Simulation summary

Calculations on As on Si's site next to B on Si's site in 4H-SiC (P63mc) (4H polytype, charge 0, on the Si site with 4 C at 1.88 to 1.89 Å and the Si site with 4 C at 1.89 to 1.90 Å, atom: As with 4 C at 1.93 to 1.94 Å, part of the defect) with r2SCAN meta-GGA yield a Bader charge of As (ground state) of 1.30 e.

Calculations on the band of the Si-N stretch of NH bonded to Hf and Si (mixed with the motion of the slab's own bonds; twist of NH2 bonded to Hf and Si; 2 modes per cell) at the reacting site before the step N-Hf(NH2)(NMe2)2* + NH3 → N-Hf(NH2)2(NMe2)* + HNMe2 (earlier: Hf(NMe2)4 binds at N-H and loses NMe2 as HNMe2, then NH3 replaces the grafted group's NMe2 with NH2, releasing HNMe2) on β-Si$_{3}$N$_{4}$(0001) functionalized with NH$_{2}$ at 6.0/nm² and NH at 6.0/nm² (lateral cell size 1.5 nm²) with rev-vdW-DF2 (remark: such values missed their lab check in r2SCAN+rVV10) yield a harmonic wavenumber (intensity-weighted mean) of 865 cm-1.

With r2SCAN+rVV10, we obtain for the band of the Ga-O stretch of OH bonded to Ga and W (mixed with the antisymmetric W-F stretch of F bonded to W; Ga-F stretch of F bonded to Ga and W; one mode per cell) at the reacting site after the step O-H* + WF6 → O-WF5* + HF on amorphous InGaZnO$_{4}$ surface model (OH coverage = 6.9 nm⁻²) (lateral cell size 1.2 nm²) (remark: not checked against measurements; one small patch, and a learned potential made the glass; the product may have lower forms) an infrared intensity (per cell, field normal to the surface) of 3.1 km/mol.

With r2SCAN+rVV10, we obtain for the band of the Hf-O stretch of OH bonded to Hf (mixed with the motion of the slab's own bonds; the highest in wavenumber of 3 such; one mode per cell) at the reacting site before the step Hf-O-H* + GaMe3 → Hf-O-GaMe2* + CH4 (earlier: HfCl4 binds at O-H and loses Cl as HCl, then H2O replaces the grafted group's Cl with OH, releasing HCl (three times)) on hydroxylated (101) face of α-cristobalite SiO$_{2}$ with 4.9 OH nm⁻² present as single silanols (lateral cell size 1.6 nm²) (remark: less sure, as it couples to atoms that were held) a share of the named motion in the band of 75 %.

Calculations on V (Im-3m) (in tension along [111], other stresses relaxed) with r2SCAN meta-GGA (remark: this method missed its lab check; in r2SCAN an instability sets in before the peak) yield an ideal tensile strength (first peak of the true stress) of 33.9 GPa and a ratio of the ideal strength to the Young's modulus of 0.874.

Calculations on the solution equilibrium [Ce(H$_{2}$O)$_{8}$]^3+ + P$_{2}$O$_{7}$^4- <=> [Ce(P$_{2}$O$_{7}$)(H$_{2}$O)$_{6}$]^- + 2 H$_{2}$O (water as solvent) (ligand, in any protonation state: pyrophosphate) with PBE0-D3(BJ)/SMD//B3LYP-D4 with no outer waters (remark: the same calculation in ωB97M-V/SMD missed its lab check; the method's mean absolute error on like measurements is 10.0 log units) yield a log10 of the binding constant at 25 °C of 31.9.

With DFT (PBEsol), we obtain for C diffusion along the coincidence interface of Mo(110) with Ta-terminated WC-type TaN(0001) (commensurate 15:14 interface supercell, rotated 0.4°, TaN strained 1.4%/-0.7%) (remark: the same calculation in r2SCAN missed its lab check; an idealized interface) a segregation energy from its most stable site in bulk Mo (negative if bound) of -2.12 eV.

Calculations on the F-O pair (F$_\text{i}$–O$_\text{i}$) in diamond cubic Si (total magnetization (μB): 1 for q = 0, 0 for q = -1, metastable minimum for q = -1) with HSE06 hybrid DFT (remark: one charge is never the lowest (negative U); one charge would lose its carrier to a band; such energies were too low in their lab check) yield a vertical photoionization energy (electron release from charge -1) of 0.12 eV and a vertical emission energy if radiative (hole capture at charge -1) of 1.02 eV.

With r2SCAN meta-GGA, we obtain for Bi diffusing by the vacancy mechanism in cubic IrAl (#221) (substituting for Al, as a complex with a vacant Al site) (remark: this method missed its lab check; the ideal crystal is unstable in this method; an upper bound) an activation energy of diffusion at a fixed vacancy concentration of 1.26 eV.

Calculations on wurtzite AlN with Zn on 8.33% of the cation sites and Ge on 8.33% of the cation sites (stress-free, one quasi-random Al40Zn4Ge4N48 cell, uniform polarization reversal through the layered hexagonal structure) with r2SCAN+rVV10 (remark: not checked against measurements) yield a switching barrier of 269.4 meV per formula unit, an energy of the reversed state relative to the start, with the dopants left in place of 1.9 meV per formula unit and a spontaneous polarization (half the charge switched along c) of 135.5 μC/cm².

Calculations on a Cr atom occupying a Hf lattice site in HfZrO$_{4}$ (#7) (polar orthorhombic phase, Hf and Zr in alternate (001) planes, charge +1, spin 1/2, about C1 symmetry, nucleus: O with 1 Cr at 1.94 Å, 2 Zr at 2.17 to 2.30 Å and 1 Hf at 2.41 Å, 1.94 Å from the atom with the most spin) with HSE06 hybrid DFT (remark: may be spin-contaminated) yield an isotropic ¹⁷O hyperfine coupling a of 3.10 MHz, an axial ¹⁷O hyperfine coupling b (A∥ = a + 2b) of -6.08 MHz, a quadrupole coupling eQVzz/h of ¹⁷O of -3.69 MHz, a field-gradient asymmetry η of 0.52, a net spin on the atom (in its Voronoi cell) of -0.008 electrons and a net s spin on the atom (in its PAW sphere) of -0.001 electrons.

Calculations on an ordered monolayer of the amine C6H7N (R-NH2 → RNH2*, R = phenyl) on bare GaN(10-10) (4.06 molecules per nm², 2 per cell) with rev-vdW-DF2 (remark: this kind of calculation missed its lab check; protons moved, so the layer isn't quite the equation's product) yield a monolayer thickness (from the uncoated surface's top atom to the molecules', not counting H) of 4.8 Å.